Computed values

## Cu (fcc) sigma-7 (321)[-111] symmetric tilt grain boundary with F solute, one solute per 0.96 nm² of boundary area
RPBE results
remark: only its sign in r2SCAN was checked against measurements
Rice-Wang change in work of separation per solute atom, solute at its most stable site on either fracture surface (negative if embrittling): -1.70 eV

## hydroxylated monoclinic ZrO2(-111), with 4.5 bridging OH per nm², after adsorbing 0.8 HCl per nm², reaction HCl(g) → HCl(surface, split or whole), 1.33 nm² cell
r²SCAN+rVV10 results
remark: not checked against measurements; a rebuilt layer, which a real surface needn't reach
mean ΔE_rxn from zero up to this coverage: -1.91 eV

## wurtzite GaN (P63mc), B on Ga's site next to P on N's site, charge +1, spin 1/2, about Cs symmetry, nucleus: N with 1 B at 1.58 Å and 3 Ga at 2.00 to 2.09 Å, 2.87 Å from the atom with the most spin
HSE06 results
remark: this charge is never the stable one
local p-channel spin population (PAW-sphere projection): 0.070 electrons

## Ge(111) with one H on each top Ge atom, etch step I2(g) → I (on its neighbour I) + I (on the site's own Ge), with the surface's Ge-I parted (the first reaction of I2 near the Ge-Ge back bond of (*Ge)GeI3; once the site has reacted with 2 HI), cell area 1.25 nm²
transition-state theory on rev-vdW-DF2//r²SCAN+rVV10 results
remark: r2SCAN+rVV10 missed its lab check on barriers; another bond may react more easily
base-10 logarithm of the forward rate per unoccupied site in s⁻¹, from the gas at 1 Torr, 250 °C: 2.6
base-10 logarithm of the forward rate per unoccupied site in s⁻¹, from the gas at 1 Torr, 600 °C: 2.7
log10 of the unimolecular rate constant in s⁻¹ at 25 °C, adsorbed state to transition state: 1.8
log10 of the unimolecular rate constant in s⁻¹ at 250 °C, adsorbed state to transition state: 6.6
log10 of the unimolecular rate constant in s⁻¹ at 600 °C, adsorbed state to transition state: 9.2

## single Hf atom on suspended h-BN monolayer with a tetravacancy centred on one N whose 6 edge atoms are substituted by O, relaxed adsorbed position, 68 atoms per periodic cell of the sheet
HSE06+rVV10 on r²SCAN+rVV10 geometries results
top filled electronic level, measured from the vacuum level on the side where the atom sits: -2.94 eV
lowest unoccupied level relative to vacuum on the atom side: -1.39 eV

## cubic strontium difluoride (Fm-3m), cubic fluorite phase, [100] tensile loading, zero lateral and shear stresses
r2SCAN results
energy relative to the unstrained structure at 15% tensile strain: 108.7 meV/atom

## w-indium mononitride, point defect Pt_In
DD-RSH-CAM results
remark: a further charge may be stable; this method missed its lab check
lowest stable defect charge state: 0.00 e

## the aqueous cleavage of the Si-H bond of Si(CH3)3-H (a cluster model of hydrogen-rich SiC or SiCO) by OH⁻, 3 further explicit waters, etchant at 1 mol/L, associative path
DLPNO-CCSD(T)/CBS//B3LYP-D4 plus ωB97M-V/SMD solvation results
remark: this method missed its lab check
Gibbs free energy barrier at 25 °C (largest rise from the reactants or any preceding minimum): 85.4 kJ mol⁻¹
log₁₀(k_TST/s⁻¹) per bond (25 °C, [etchant] = 1 M): -2.2

## cubic boron nitride (F-43m), point defect Mn_B, charge -1, spin 5/2, about Td symmetry, nucleus: B with 4 N at 1.50 to 1.59 Å, 2.6 Å from the atom with the most spin, mean of 12 alike
HSE06 results
CQ(¹¹B): -0.59 MHz
EFG asymmetry (Vxx − Vyy)/Vzz: 0.59
local spin population from Voronoi analysis: 0.018 electrons
Ns↑ − Ns↓ in the atom's PAW sphere: 0.002 electrons
local p-channel spin population (PAW-sphere projection): 0.003 electrons

## rhombohedral barium metatitanate, point defect Sc_Ti
r2SCAN results
scandium Bader net charge at a total defect charge of +1: 2.08 e
scandium Bader net charge at a total defect charge of -1: 2.08 e

## third intermediate in the aqueous cleavage of the Si-O bond of SiF3-OSiH3 (a cluster model of SiO2) by H2O2 (keeping its O-O bond), 3 further explicit waters, etchant at 1 mol/L, associative path; at this point: adduct
ωB97M-V/SMD//B3LYP-D4 results
Si(central)–O(leaving) Wiberg index: 0.40
intrinsic atomic orbital (IAO) charge on the Si center: 1.96 e
IAO atomic charge on the departing O atom: -0.83 e

## zinc- and zirconium-codoped wurtzite AlN, with 16.7% and 16.7% of cation sites occupied, respectively, film orientation (0001), 0% biaxial strain, single quasi-random Al32Zn8Zr8N48 supercell, lowest unconstrained path located for switching 48 formula units
r²SCAN+rVV10 results
transition-state volume per cation: 22.82 Å³
c/a ratio at the transition state: 1.578
calculated energy band gap (at the transition state): 2.02 eV

## anatase titanium(IV) oxide, point defect Cr_Ti, N↑ − N↓ equivalent to 2 μB at q = +2 and 1 μB at q = +1
r2SCAN results
remark: the same atoms are lower as another defect; the spin is unsure; the host itself traps this carrier about as well; this method missed its lab check
charge-state transition level (+2/+1) referenced to the VBM: 0.04 eV
charge-state transition level (+2/+1) under the CBM: 2.49 eV

## amorphous In-Ga oxide (In:Ga = 1:2), O atom (bonded to 3 Ga; 2.88 Å from the defect) at an O vacancy holding one H (charge -1; as H on metal; the missing O was bonded to 3 Ga; nearest metals Ga at 1.9 Å, Ga at 2.1 Å, Ga at 2.4 Å, Ga at 2.7 Å and Ga at 3.4 Å)
r2SCAN results
remark: such values missed their lab check; a learned potential made the glass; it may ionize in a larger cell; metals trap two of the electrons, and in HSE06 such forms are almost never as stable as charge +1
electric quadrupole coupling constant C_Q of the O-17 nucleus: 5.58 MHz
electric-field-gradient (EFG) asymmetry η: 0.08

## dmbd (2,3-dimethylbutadiene) H-loss step Ru(dmbd)(CO)3* → Ru(CH3C(CH)C(CH2)CH3)(CO)3* + H* on Ru(0001) precovered with 7.5 CO per nm², 1.59 nm² cell, dmbd: 2,3-dimethylbutadiene
harmonic transition-state theory on RPBE//rev-vdW-DF2 results
remark: the barrier may be too high, as the path starts above the reactants' lowest state; only an estimate, as no saddle converged; may be too fast, as any rise to the separated fragments isn't counted
log₁₀ of the reaction probability per gas-surface collision at 300 °C, without blocking by the layer: -26.9

## β-ZrF4(100) with one extra ZrF4 unit, reaction Zr(CH3COO)* + F* + CH3COOH(g) → Zr(CH3COO)2* + HF(g) at the added Zr atom (originally bonded to 6 F), cell area 1.54 nm²
ωB97M-V//r²SCAN+rVV10 results
remark: not checked against measurements
ΔE_rxn for the ligand-uptake step: -0.38 eV

## Ag at the coherent twin boundary of a Σ3 (111)[1-10] symmetric tilt bicrystal of fcc Rh, on Rh sites, solute coverage 1.33 atoms/nm²
LAK + Landauer transport results
remark: the same calculation in r2SCAN missed its lab check on pure metals' clean boundaries; may not be converged
ΔγGB (specific resistance change from the clean GB): 0.0592 fΩ m²
RA: 0.126 fΩ m²
mean electron reflection probability: 22.1 %
area-normalised Landauer conductance, G/A: 1.745 ×10¹⁵ S/m²

## wurtzite aluminium nitride, (Ga_Al–Zn_Al) defect complex, charge 0, spin 1/2, about Cs symmetry, nucleus: Zn with 4 N at 1.96 to 2.21 Å, part of the defect, 2.21 Å from the atom with the most spin
PBEsol on HSE06 geometries results
remark: the isotropic part lacks core polarization
⁶⁷Zn isotropic hyperfine interaction A_iso: -15.0 MHz
axial component (A∥ − A_iso)/2 of the ⁶⁷Zn hyperfine tensor: 8.27 MHz

## the gas-phase ligand exchange In(C2H5)2F + Zn(C2H5)2 → In(C2H5)3 + Zn(C2H5)F
ωB97M-V//ωB97X-D3(BJ) results
transmission coefficient κ (Eckart tunneling, highest TS, 100 °C): 1
transmission coefficient κ (Eckart tunneling, highest TS, 200 °C): 1
transmission coefficient κ (Eckart tunneling, highest TS, 300 °C): 1
transmission coefficient κ (Eckart tunneling, highest TS, 400 °C): 1

## Si(001)-(2×1) surface terminated with hydrogen except at the reaction site, band of the Ge-B stretch of BH2 bonded to Ge and Si (mixed with the Si-B stretch of BH2 bonded to Ge and Si; one mode per cell) at the reacting site after the step B2H6(g) → BH3* + BH3(g) (at the two atoms of one dimer (bare Si and bare Ge)), simulation cell of 2.4 nm²
rev-vdW-DF2 results
remark: not checked against measurements; the product may have lower forms
integrated IR absorption intensity per cell, polarised along the surface normal: 0.4 km/mol

## F-43m InAs host with phosphorus incorporated at 3.12% of the arsenic lattice positions (5.6×10²⁰ cm⁻³), neutral dopants in a periodic supercell, lattice constants fixed at the undoped r2SCAN+rVV10 values, without SOC
TASK on r²SCAN geometries results
remark: not checked against measurements
EV(doped) − EV(undoped) with the host cores aligned: -0.012 eV
retained spectral weight at the valence band maximum (VBM): 100 %
VBM weight on P: 1.9 %
host-core-aligned shift of the conduction band minimum (CBM) with doping: 0.003 eV
fraction of spectral weight preserved at the conduction band edge: 100 %
P character of the CBM: 1.7 %

## amorphous indium gallium zinc oxide with an atomic ratio of In:Ga:Zn = 2:1:3, In atom (bonded to 5 O; to 6 O without the defect; 3.33 Å from the defect) at interstitial H (charge +1; as a hydroxyl; nearest metals In at 2.6 Å, Ga at 2.6 Å, In at 2.7 Å, In at 3.1 Å and In at 3.2 Å)
HSE06 on r²SCAN geometries results
remark: such values missed their lab check, which had only other elements; a learned potential made the glass; includes a lasting rearrangement of the glass
nuclear quadrupole interaction constant C_Q(¹¹⁵In): -387 MHz

## InGaZnO4 (amorphous, low density, 4.75 g/cm³), Ga atom (neighbours O at 1.81, 1.86, 1.87 and 1.88 Å; nearest metal Zn at 3.00 Å; 4.55 Å from the defect) at an O vacancy (charge +1; the missing O was bonded to 2 In and 1 Zn; nearest metals In at 2.1 Å, Zn at 2.4 Å, Zn at 2.8 Å, Zn at 3.7 Å and Ga at 4.0 Å)
HSE06 on r²SCAN geometries results
remark: not checked against measurements; a learned potential made the glass; this method's Ga and In couplings were 30 to 70% too small in two measured radicals; the isotropic part lacks core polarization; this form is never the stable one in HSE06
isotropic component of the ⁶⁹Ga hyperfine coupling tensor: 80.1 MHz
smallest-magnitude principal component of the ⁶⁹Ga HFC tensor: 75.5 MHz
principal value of A(⁶⁹Ga) with the second-largest magnitude: 75.9 MHz
⁶⁹Ga hyperfine coupling Azz (largest-magnitude principal value): 88.9 MHz

## NiSi(010) (Pnma, b < a and b < c) with 0.9 S atoms per nm² adsorbed on the clean surface, removal of one surface atom as SiS(g), cell area 1.13 nm²
r²SCAN+rVV10 results
remark: not checked against measurements; a rebuilt layer, which a real surface needn't reach; an upper bound; the starting surface has a lower form
minimum removal energy over the sites sampled, any ligands coming from the surface: 4.75 eV

## Ir-doped W(100) (one substitutional dopant, site 1.5 Å below the surface)
BEEF-vdW on rescaled rev-vdW-DF2 geometries results
remark: the same calculation in rev-vdW-DF2 missed its lab check on pure metals
substitutional energy of Ir at the W site (μ_Ir and μ_W from the pure solids): 0.39 eV
energy change on moving the impurity to this site from an equivalent site 4.6 Å below the surface: -0.14 eV

## alpha-aluminum(III) oxide (R-3c), (Cl_O–Y_Al) defect complex, charge 0, spin 1/2, about C1 symmetry, nucleus: Al with 5 O at 1.78 to 2.03 Å and 1 Cl at 2.12 Å, 4.15 Å from the atom with the most spin
HSE06 results
remark: this charge is never the stable one; the isotropic part lacks core polarization
²⁷Al Fermi contact coupling A_iso: 167 MHz
²⁷Al anisotropic hyperfine constant b (A∥ = a + 2b): 5.05 MHz

## argutite (germanium(IV) oxide), (F_O–Si_Ge) defect complex, charge +1, C2v symmetry, local vibrational mode: the highest of 2, mostly of atoms other than the defect's Si and F
RPBE at r²SCAN's lattice results
remark: its lab check passed, but had no case like this; may lie within the host's longitudinal optical band
harmonic frequency ω: 884 cm^-1

## free-standing (001) slab of monoclinic (P21/c) HfO2 with 6 cation layers, 2×1 supercell, non-passivated, 2 Sm_Hf and 1 V_O in each 53 Å² cell, dopants placed in the interior (middle) layers
r²SCAN+rVV10 results
remark: not checked against measurements; the doped film is only metastable; the k-mesh can miss a band edge; 4f levels left out
ionization energy of the surface with the higher vacuum level: 7.42 eV
depth of the valence band maximum below the lower of the two surface vacuum levels: 6.86 eV
depth of the conduction band minimum below the higher of the two surface vacuum levels: 3.77 eV
electron affinity (EA) on the lower-vacuum-level side: 3.21 eV
calculated energy band gap (counting any surface states): 3.65 eV

## trigonal tungsten hemicarbide (P-31m), Ga_i diffusion
optB86b-vdW on r²SCAN geometries results
remark: not checked against measurements
barrier to migration parallel to the (001) plane: 1.27 eV
Em (3D): 2.50 eV
formation energy of the highest transition state for Ga migration, referenced to bulk Ga: 5.75 eV

## a-SiO2 (4.1 OH/nm²), etch step (*O)SiF3 + HF(g) + MeOH(g) → *OH + CH3OH(g) + SiF4(g) (HF breaking the last Si-O back bond, with MeOH as the proton's relay; once the site has reacted with 2 HF), reaction site: Si, initial bonds to F: 1.56, 1.57 and 1.57 Å, to O: 1.60 Å, bond broken: 1.60 Å, cell area: 1.45 nm²
HSE06-D3(BJ)//r²SCAN+rVV10 results
remark: not checked against measurements; one patch of a glass that a learned potential made; one site of one small amorphous model; the surface is metastable, as it has a lower form
energy change on co-adsorbing the two unreacted molecules (negative means bound): -1.22 eV
reaction energy ΔEr (free reactants → free products): 0.14 eV
ΔEr for the most favorable site identified (isolated reactants → isolated products): -0.15 eV
ΔE (separated reactants → adsorbed products): -0.85 eV

## the aqueous cleavage of the Hf-N bond of HfF3-NH2 (a cluster model of the oxidised surface of a nitride of Hf) by F⁻, 3 further explicit waters, etchant at 1 mol/L, a path on which the metal first binds the new group
ωB97M-V/C-PCM//B3LYP-D4 results
remark: this method missed its lab check; the change with temperature is unreliable; the metal has fewer neighbors than in many solids, so may react far more easily than its film; the metal may hold too few waters; ωB97M-V's barriers on metals are below measured ones
log₁₀(k_TST/s⁻¹) per bond (80 °C, [etchant] = 1 M): 5.4

## dissociation step Mo(PF3)3(a) → Mo(PF3)2(a) + PF3(a) on the Si-terminated (10-11) slab of hexagonal MoSi2
rev-vdW-DF2 results
remark: this method puts whole depositions too far uphill
reaction energy relative to isolated adsorbed species, without coadsorbate interactions: 0.36 eV